Crystal; Space group; Method; Remark; Result
NbMnAs; P-62m; DFT-r2SCAN; the magnetic order is undecided; net magnetization 0.3 Bohr magnetons per atom
NaBO₂; R3̄c; DFT-HSE06; -; net magnetization 0.0 Bohr magnetons per atom
Lu₂B₃; R3̄m; DFT-r2SCAN; -; "modulus of rigidity 80 GPa; modulus of elasticity 201 GPa"
ThCeBr₇; R3m; r2SCAN+U; the magnetic order is undecided; "largest local moment 1.00 Bohr magnetons; magnetic polarization J 0.01 T; FM stabilisation energy against the most favourable competing order 0.0 meV per magnetic atom"